Q: What does r2SCAN+rVV10//rev-vdW-DF2 give for SiH2Cl/C54-TiSi2(111) (Si termination, Ti precoverage 17.6 nm⁻²) (cell cross-section 1.36 nm^2) (remark: the same calculation in rev-vdW-DF2 missed its lab check on clean surfaces; the program warned about an electronic state; an adsorbed state may be short-lived)?
A: The E_f [SiH4(g)/HCl(g)/H2(g) reference] is -3.57 eV and the change in adsorption energy relative to the clean surface (positive = weaker binding) is -2.23 eV.

Q: What does r2SCAN give for interstitial Al (Al_i) diffusion in germanium-I (path: the lowest for long-range travel, charge +1) (remark: this method missed its lab check)?
A: The activation energy for migration under hydrostatic strain, volume change -1.5% is 0.991 eV, the activation energy for migration under hydrostatic strain, volume change +1.5% is 0.944 eV, the lowest migration barrier over all orientations under -2% biaxial strain in the (001) plane is 1.002 eV, the lowest migration barrier over all orientations under +2% biaxial strain in the (001) plane is 0.918 eV, the lowest migration barrier over all orientations with uniaxial stress along [110] giving -1% strain is 0.961 eV and the lowest migration barrier over all orientations with uniaxial stress along [110] giving +1% strain is 0.940 eV.

Task: estimate the r2SCAN + T-matrix and Boltzmann transport result for the Al_i defect in cubic diamond (carbon) (q = -1, defect density 1×10²⁰ cm⁻³, without phonon-carrier scattering) (remark: this method missed its lab check on dopants that give free carriers).
Answer: ⟨τph-def⁻¹⟩ at 4 THz 1.1 ns⁻¹, ⟨τph-def⁻¹⟩ at 6 THz 7.0 ns⁻¹, ⟨τph-def⁻¹⟩ at 8 THz 39 ns⁻¹, ⟨τph-def⁻¹⟩ at 12 THz 330 ns⁻¹, ⟨τph-def⁻¹⟩ at 16 THz 250 ns⁻¹ and ⟨τph-def⁻¹⟩ at 24 THz 230 ns⁻¹

Task: estimate the r2SCAN+rVV10 result for a gain peak (mostly the antisymmetric Si-O stretch of O bonded to two Si) in the infrared difference spectrum (after less before, reacting groups only, field normal to the surface, 20 cm-1 line width) of the step O-H* + Si(nPr)Cl3 → O-Si(nPr)Cl2* + HCl on amorphous SiO2 with 4.1 OH per nm² (1.5 nm² cell) (remark: not checked against measurements; one small patch, and a learned potential made the glass; the product may have lower forms).
Answer: IR intensity increase ΔI per cell, as one line of the same peak height 200 km/mol